DFT results

gas-phase dissociative ionization e⁻ + ZnEt2(OMe2) → ZnEt2⁺ + Me2O + 2 e⁻ by B2GP-PLYP-D3(BJ)//ωB97X-D3(BJ) (remark: not checked against measurements) → thermodynamic threshold energy at 0 K 8.38 eV
first transition state in the aqueous cleavage of the Si-C bond of Si(CH2SiH3)(OH)2-CH2SiH3 (a cluster model of SiC or SiCO) by HF2⁻, 3 further explicit waters, etchant at 1 mol/L, associative path; at this point: Si-F forms by ωB97M-V/SMD//B3LYP-D4 → Si-C WBO (bond to leaving group) 0.79, IAO partial charge of the central Si 1.69 e, intrinsic atomic orbital (IAO) charge of the departing carbon -1.10 e, WBI(Si–F, forming) 0.17
TiCl4 adsorbed on amorphous Al2O3 with 7.2 F per nm², coverage 0.90 per nm², intact by RPBE-D3//r2SCAN+rVV10 (remark: not checked against measurements; partly dissociated, with a bond stretched by over 18%; one small patch, and a learned potential made the glass; the surface is metastable, as it has a lower form; a bond of the surface opens) → energy of adsorption, negative when adsorption is favorable -1.19 eV
amorphous oxide with a metal composition of In:Ga:Zn = 1:3:2, O atom (bonded to 1 In and 2 Ga; 2.80 Å from the defect) at an O vacancy (charge +2; the missing O was bonded to 1 In, 1 Ga and 1 Zn; nearest metals Zn at 2.4 Å, In at 2.9 Å, Ga at 3.2 Å, Ga at 3.3 Å and Ga at 3.4 Å) by DFT-r2SCAN (remark: such values missed their lab check; a learned potential made the glass) → ¹⁷O QCC (C_Q) 5.61 MHz, electric field gradient asymmetry parameter 0.34
α-GeSe, F substituting for Se by DD-RSH-CAM → distance between F and its nearest neighbor Ge in the +1 charge state 1.99 Å, off-center displacement of F (charge state +1) 0.83 Å, distance between F and its nearest neighbor Ge in the -1 charge state 1.81 Å, off-center displacement of F (charge state -1) 1.11 Å
CuAl2(112) surface (I4/mcm), outer planes as cut: Al/Al2Cu2/Al/Al at depths of 0.0/0.7/1.3/2.1 Å, axes: 6.0 × 6.0 × 4.9 Å by r2SCAN+rVV10//rev-vdW-DF2 (remark: not checked against measurements; in this method the crystal is unstable against its neighbouring phases) → E_surf 1.4 J/m2
Mg-Sn co-doped h-BN-like AlN (12.5% Mg, 12.5% Sn of cation sites), constrained to be planar, σ = 0, single SQS configuration, Al36Mg6Sn6N48 by DFT-PBEsol (remark: not checked against measurements) → a-axis lattice parameter 3.378 Å, c lattice parameter 4.297 Å
Zn2SnO4 (P4_122), Sr substituting for Sn by r2SCAN with HSE06 band edges + a polaron self-interaction correction → ZPL position for electron capture by a center of charge -1 1.69 eV, Franck–Condon relaxation energy on electron trapping by the -1 charge state 0.79 eV, avg. phonon energy (e⁻ capture at q = -1) 51 meV, Huang–Rhys factor S (lower bound, electron capture, q = -1) 15.6, classical energy barrier to non-radiative electron capture by the defect in charge state -1 0.25 eV, PL FWHM (300 K, electron capture, initial charge -1) 0.54 eV
Ta4N5 (I4/m), Co substituting for N, most favorable crystallographically distinct site, rich conditions limited only by the pure elements or spontaneous vacancies, no other intermetallics or compounds included by DFT-r2SCAN (remark: not checked against measurements) → dissolution energy of Co from bulk Co (Ta-rich) 1.34 eV, dissolution energy of Co from bulk Co (N-rich) 2.91 eV
bare TiN(100), reaction Ru(EtCp)2 → C14H17Ru* + H* (by C-H scission, on the surface's metal atoms; Ru(EtCp)2 = bis(ethylcyclopentadienyl)ruthenium) at a full inhibitor layer of N,N-dimethylaniline (bound by PhNMe2 → C8H10N* + ½ H2; 2.2 per nm²), 1.78 nm² cell by optB88-vdW//r2SCAN+rVV10 (remark: not checked against measurements; a higher saddle may lie on the way; its electronic state is in doubt) → barrier height measured from the adsorbed state 3.24 eV
RuOF4 + SiH3 → RuOF3 + SiH3F (abstraction, gas phase) by CCSD(T)//ωB97X-D3(BJ) (remark: the same calculation in ωB97M-V missed its lab check on transition metals' reaction enthalpies) → 298 K reaction enthalpy -339.9 kJ/mol
amorphous oxide with a metal composition of In:Ga:Zn = 2:1:2, O atom (bonded to 2 In, 1 Ga and 1 Zn; 3.84 Å from the defect) at interstitial H (charge +1; as a hydroxyl; nearest metals Zn at 2.5 Å, Zn at 2.6 Å, In at 2.8 Å, Zn at 2.9 Å and Zn at 3.0 Å) by DFT-r2SCAN (remark: not checked against measurements; a learned potential made the glass; without the cell's charged background, about 0.2 eV higher per unit of positive charge; with the core hole its sign may differ) → initial-state chemical shift of the O 1s binding energy from its mean in the defect-free film -0.06 eV, O 1s binding energy shift without final-state effects, relative to the same atom in the absence of the defect 0.10 eV
cubic Y2O3 (Ia-3), vacancy of Y, charge 0, spin 1/2, on the Y site with 6 O at a mean 2.28 Å, about C2 symmetry, nucleus: O with 1 O at 1.32 Å and 2 Y at 2.57 to 2.61 Å, with the most spin, mean of 2 alike by DD-PBE0 on HSE06 geometries → ¹⁷O Fermi contact term -48.1 MHz, ¹⁷O axial hyperfine parameter b with A∥ = a + 2b -84.6 MHz, spin density integrated over the atom's Voronoi cell 0.482 electrons
gas-phase reaction Ti(NiPr2)4 → TiH(NiPr2)3 + iPrN=CMe2 by transition-state theory on r2SCAN-D4//PBE0-D3(BJ) (remark: not checked against measurements) → log10 of the high-pressure-limit rate constant in s⁻¹ at 200 °C -7.0, log10 of the high-pressure-limit rate constant in s⁻¹ at 300 °C -3.4, log10 of the high-pressure-limit rate constant in s⁻¹ at 400 °C -0.8
CdTe (F-43m), intrinsic stacking fault on (111), with 2×10²⁰ free electrons per cm³ by PBEsol on r2SCAN geometries (remark: not checked against measurements) → fault energy per unit area 13.2 mJ/m²
amorphous InGaZnO4 of low density (5.53 g/cm³), Zn atom (bonded to 4 O; 2.88 Å from the defect) at interstitial H (charge +1; as a hydroxyl; nearest metals Ga at 2.4 Å, In at 2.7 Å, Ga at 2.8 Å, Zn at 2.9 Å and Ga at 2.9 Å) by LAK on r2SCAN geometries (remark: such values missed their lab check; a learned potential made the glass) → C_Q(⁶⁷Zn) -11.9 MHz